the Ba-Ir-Ga compound Ba₂IrGa₂ (R-3m) was studied in r²SCAN+rVV10, where its shortest Ir–Ga bond length equals 2.55 Å and its shortest Ba–Ga bond length equals 3.33 Å.
Within r²SCAN+U, Li₂V₃Si₃O₁₀ (C2/c) is found to have a shortest Si–O bond length of 1.60 Å, a shortest Li–O bond length of 1.93 Å and a shortest V–O bond length of 2.11 Å.
Within r²SCAN, AgWAsO₆ (P-31c) is found to have a shortest As–O bond length of 1.84 Å, a shortest W–O bond length of 1.93 Å and a shortest Ag–O bond length of 2.47 Å.
the V-Mo-Ir compound V₂MoIr (P4/mmm) was studied in r²SCAN, where its shortest V–Ir bond length equals 2.63 Å and its shortest V–Mo bond length equals 2.63 Å.
Within r²SCAN, the La-Pt-Cu-Sn compound LaPtCuSn₂ (I-4m2) is found to have a shortest Cu–Sn bond length of 2.62 Å, a shortest Pt–Sn bond length of 2.62 Å and a shortest La–Sn bond length of 3.52 Å.
Within r²SCAN, the Y-Pt-Zn compound Y₂Pt₅Zn₅ (Pmmm) is found to have a minimum Zn–Zn interatomic distance of 2.59 Å, a shortest Pt–Zn bond length of 2.60 Å and a shortest Y–Pt bond length of 2.94 Å.
Within r²SCAN, the Y-Rh-In compound Y₄RhIn₁₂ (Im-3m) is found to have a shortest Rh–In bond length of 2.63 Å, a minimum In–In interatomic distance of 3.10 Å and a shortest Y–In bond length of 3.30 Å.
Y3ZnAl2 (P-3m1) was studied in r²SCAN, where its shortest Y–Al bond length equals 3.09 Å and its shortest Y–Zn bond length equals 3.09 Å.